Task: estimate the GGA-PBEsol result for the (11-20) surface of BAlAsBi (space group R3m) (3.9 Å film).
Answer: E_surf 0.64 J/m2

Task: estimate the rev-vdW-DF2 result for the (100) surface of HfPtGe2 (space group Pmn21) (3.9 Å film) (remark: doubtful: it includes the strain energy of another functional's geometry).
Answer: E_surf 1.36 J/m2

Q: What does SevenNet-0 (machine-learned potential) give for a (100)-oriented ordered Hf0.5Ti0.5O2 surface (space group I-4m2, tetragonal) (3.9 Å thick film)?
A: The E_surf is 0.62 J/m2.

Q: What does LDA give for a (001)-oriented rutile-type SiO2 surface (8.0 Å thick film)?
A: The E_surf is 3.05 J/m2.
Experimentally, SiO2 (amorphous, fused silica) has a mean surface energy of 0.3 J/m² (approximate, solid-vapour).

Task: estimate the GGA-PBE result for the (100) surface of ZrOSe (space group P4/nmm) (3.6 Å film) (remark: doubtful: it includes the strain energy of another functional's geometry).
Answer: E_surf 0.29 J/m2

Task: estimate the SevenNet-0 (machine-learned potential) result for a (010)-oriented Ni1 Pt3 Si4 surface (space group P21/m, monoclinic) (8.8 Å thick film).
Answer: E_surf 0.94 J/m2

Q: What does GGA-PBE give for a (010)-oriented B2 Co1 Fe1 surface (space group P21/m, monoclinic) (4.5 Å thick film)?
A: The E_surf is 3.07 J/m2.

Q: What does MACE-MPA-0 (machine-learned potential) give for a (010)-oriented Al1 Cu1 Ni1 surface (space group Cm, monoclinic) (8.2 Å thick film)?
A: The E_surf is 1.73 J/m2.

Q: What does vdW-DF-cx give for a (001)-oriented rock-salt LuBi surface (space group Fm-3m, cubic) (18.4 Å thick film)?
A: The E_surf is 0.73 J/m2.

Q: What does revPBE give for the (100) surface of FeB-type TiSi (space group Pnma) (13.1 Å film) (remark: doubtful: it includes the strain energy of another functional's geometry)?
A: The E_surf is 2.20 J/m2.

Task: estimate the LDA result for the (110) surface of PtPdNi2 (space group Pmmm) (8.7 Å film) (remark: doubtful: it includes the strain energy of another functional's geometry).
Answer: E_surf 2.14 J/m2

Q: What does PET-MAD-S 1.6 (machine-learned potential) give for a (100)-oriented As2 Nb1 surface (space group C2/m, monoclinic) (12.2 Å thick film)?
A: The E_surf is 1.49 J/m2.

Task: estimate the Buckingham (force field) result for a (010)-oriented brookite TiO2 surface (space group Pbca, orthorhombic) (9.2 Å thick film).
Answer: E_surf 2.17 J/m2
Experimentally, TiO2 (brookite, Pbca) has a mean surface energy of 1 J/m² (calorimetry).

Task: estimate the MACE-MPA-0 (machine-learned potential) result for a (10-10)-oriented Fe1 Pd1 surface (space group R-3m, rhombohedral) (4.7 Å thick film).
Answer: E_surf 1.58 J/m2

Q: What does rigid-ion Morse (force field) give for a (100)-oriented tetragonal GeO2 surface (11.2 Å thick film)?
A: The E_surf is 2.10 J/m2.

Q: What does r²SCAN give for a (110)-oriented Cd1 O1 surface (space group Fm-3m, cubic) (6.6 Å thick film)?
A: The E_surf is 1.45 J/m2.
In experiments on Cd1 O1 (Fm-3m), the mean surface energy is 0.5 J/m² (rough surface enthalpy from heat of dissolution of powder, heat of solution calorimetry).

Q: What does SCC-DFTB (tight binding) give for the (001) surface of Ag (space group Fm-3m) (4.0 Å film)?
A: The E_surf is 1.22 J/m2.
In the lab, Ag (Fm-3m) shows a mean surface energy of 1.14 J/m².

Q: What does LDA give for a (11-20)-oriented Ag1 Al1 surface (space group R-3m, rhombohedral) (13.3 Å thick film)?
A: The E_surf is 1.11 J/m2.

Task: estimate the GGA-PBE result for the (110) surface of B2 NiAl (space group Pm-3m) (12.3 Å film).
Answer: E_surf 1.56 J/m2

Q: What does GGA-PBE give for a (100)-oriented ordered Sn0.5Si0.5O2 surface (space group P-421m, tetragonal) (4.5 Å thick film)?
A: The E_surf is 0.22 J/m2.

Task: estimate the SevenNet-l3i5 (machine-learned potential) result for the (010) surface of Co2PAs (space group Pmn21) (15.6 Å film).
Answer: E_surf 1.44 J/m2

Q: What does BLYP give for a (11-20)-oriented ordered W0.5Mo0.5C surface (space group P-6m2, hexagonal) (4.3 Å thick film) (remark: doubtful: it includes the strain energy of another functional's geometry)?
A: The E_surf is 3.05 J/m2.

Q: What does rigid-ion Morse (force field) give for a (100)-oriented ordered Mg0.5Zn0.5O surface (space group Pmn21, orthorhombic) (8.3 Å thick film)?
A: The E_surf is 1.27 J/m2.

Q: What does r²SCAN give for a (010)-oriented ordered NbAs0.5P0.5 surface (space group Imm2, orthorhombic) (5.1 Å thick film)?
A: The E_surf is 2.65 J/m2.